(0001) surface of GaN with three quarters of the outermost gallium atoms bonded to OH and the remainder to H2O, band of the torsion of OH2 bonded to Ga (the 2nd highest in wavenumber of 3 such; one mode per cell), simulation cell of 1.0 nm² by r2SCAN+rVV10 (remark: the slab has an unscreened polarization field) -> harmonic vibrational wavenumber ν̃ 799 1/cm, harmonic vibrational frequency upon H-to-D isotopic substitution 597 1/cm